La$_{3}$Cu$_{3}$Al (P2$_{1}$/m, monoclinic), neutral point defect Vac$_{Cu}$ (9-fold site), 28-atom cell / r2SCAN / largest shift of a host atom 0.392 Å
Sc$_{2}$H$_{2}$ClBr$_{3}$ (P3m1, trigonal), neutral point defect Vac$_{Sc}$ (site 1 of 2), 32-atom cell / HSE06+D3 / largest shift of a host atom 2.353 Å
RbAgSiF$_{6}$ (P312, trigonal), neutral point defect Rb$_{i}$, 27-atom cell / r2SCAN / largest shift of a host atom 1.161 Å
MgCd6ZnSe8 (I-4m2), neutral O interstitial, 32-atom cell / r2SCAN / largest shift of a host atom 0.696 Å
Y$_{5}$ZrSb$_{6}$ (C2/m, monoclinic), neutral point defect Y$_{i}$, 36-atom cell / r2SCAN / largest shift of a host atom 2.629 Å
Cs$_{2}$Tl$_{3}$Br$_{5}$ (C2/m, monoclinic), neutral point defect F$_{i}$, 30-atom cell / r2SCAN / largest shift of a host atom 0.757 Å
Ag$_{2}$PdO$_{2}$ (C2/m, monoclinic), neutral point defect Vac$_{Ag}$, 35-atom cell / r2SCAN / largest shift of a host atom 0.191 Å
Ba$_{2}$Mg$_{2}$Sb$_{3}$ (P-1, triclinic), neutral point defect Mg$_{i}$, 28-atom cell / r2SCAN / largest shift of a host atom 0.459 Å
Cs$_{2}$PbCl$_{2}$At$_{2}$ (I4/mmm, tetragonal), neutral point defect H$_{i}$, 35-atom cell / r2SCAN / largest shift of a host atom 0.028 Å
Ba$_{2}$SrIn (P4mm, tetragonal), neutral point defect C$_{i}$, 32-atom cell / r2SCAN / largest shift of a host atom 0.317 Å
AgSnF$_{6}$ (P-1, triclinic), neutral point defect F$_{i}$, 32-atom cell / r2SCAN / largest shift of a host atom 1.218 Å
InGa$_{5}$P$_{3}$Sb$_{3}$ (P1, triclinic), neutral point defect In$_{i}$, 24-atom cell / r2SCAN / largest shift of a host atom 2.620 Å
Ta$_{3}$Ru$_{4}$Cu (Pmmm, orthorhombic), neutral point defect B$_{i}$, 32-atom cell / r2SCAN / largest shift of a host atom 0.302 Å
CdSnO$_{3}$ (R3c, rhombohedral), neutral point defect F$_{i}$, 40-atom cell / HSE06 / largest shift of a host atom 0.768 Å
La$_{3}$IrAu (Cmcm, orthorhombic), neutral point defect H$_{i}$, 30-atom cell / r2SCAN / largest shift of a host atom 0.122 Å
RhZn2Ga (P63/mmc), neutral C interstitial, 32-atom cell / r2SCAN / largest shift of a host atom 2.371 Å